Formula & Symmetry & Theory & Remark & Result \\
\hline
K4Re2OCl10 & I4/mmm & r2SCAN+rVV10 & - & rms atomic displacement of potassium per Cartesian direction at 0 K 0.072 Å; rms atomic displacement of rhenium per Cartesian direction at 0 K 0.035 Å; rms atomic displacement of oxygen per Cartesian direction at 0 K 0.057 Å; rms atomic displacement of chlorine per Cartesian direction at 0 K 0.062 Å \\
LaFeGe$_{2}$O$_{7}$ & No. 14 & r2SCAN+U & - & enthalpy of formation -2.36 eV/atom \\
Bi$_{10}$Te$_{3}$ & No. 166 & r2SCAN+rVV10 & - & dν/dP of the highest-wavenumber mode 1.6 cm-1/GPa; mode Grüneisen parameter of the highest-frequency phonon 0.40; lowest mode Grüneisen parameter γ$_{i}$, excluding modes below 50 cm-1 -0.2; bulk modulus 32 GPa \\
Y$_{4}$TiO$_{4}$Se$_{4}$ & No. 12 & r2SCAN & has imaginary modes; without LO-TO splitting & maximum zone-center phonon frequency (no LO-TO splitting) 622 1/cm \\